Computed values

r²SCAN gives MgRhZr (space group No. 129) an optical absorption per unit volume of a small spherical particle in water between 400 and 700 nm of 12 μm²/μm³ and an optical absorption per unit volume of a small spherical particle in water between 700 and 1350 nm of 5.6 μm²/μm³.
r²SCAN predicts that AlO$_{6}$PaV (space group No. 149) has an onset of opposite-spin states below the top of the valence band of 1.82 eV and an E$_{CBM}$(opposite spin) − E$_{CBM}$ of 0.55 eV.
r2SCAN+SOC predicts that K$_{3}$N$_{3}$Os (space group No. 63) has an energy separation of the spin-split valence bands of 0.00 meV, a spin-splitting parameter α of the valence band of 0.00 eV Å, an energy separation of the spin-split conduction bands of 0.00 meV and a spin-splitting coefficient α$_{CB}$ of 0.00 eV Å.
r2SCAN+U gives O$_{24}$P$_{6}$Ti$_{5}$V (space group No. 1) an energy above the hull (EAH) of 51 meV atom⁻¹ and a crystallographic density D$_{x}$ of 3.24 g/cm³.
r²SCAN predicts that FeRh2Ir (space group Cm) has a Fe-3d N(E$_{F}$) per eV per Fe atom of 0.61, a Rh-4d N(E$_{F}$) per eV per Rh atom of 0.84 and an Ir-5d N(E$_{F}$) per eV per Ir atom of 0.81.
r²SCAN gives Ir$_{2}$La$_{3}$PtZn$_{3}$ (space group No. 189) an ε$_{2}$^inter(3 eV) of 14 and an ε$_{2}$^inter(5 eV) of 8.2.
r2SCAN+rVV10 predicts that NaUO3Cl (space group P21/m) has a calculated minimum direct band gap of 2.30 eV and a calculated E$_{gap}$ with SO coupling of 1.79 eV.
r²SCAN gives BaMgInSn2 (space group I-4m2) a mean Ba Bader volume of 30.1 Å³, a mean Mg Bader volume of 8.5 Å³, a mean In Bader volume of 31.0 Å³ and a mean Sn Bader volume of 41.1 Å³.
r²SCAN gives YTiBO5 (space group C2/c) an energy separation between the two highest valence bands of 0.01 eV.
r²SCAN predicts that Fe$_{4}$PtW (space group No. 216) has a colour parameter L* of 81, an a* value of -1, a colour coordinate b* of 2 and a CIELAB chroma of 2.
r²SCAN predicts that Cs2SrPa2O7 (space group I4/mmm) has an in-plane (ab) hole effective mass of 3.7 m_e and a hole eff. mass (c direction) of 1.1 m_e.
r²SCAN predicts that Cu$_{2}$La$_{2}$SiSn (space group No. 187) has a ΔE$_{f}$ of -0.64 eV/atom.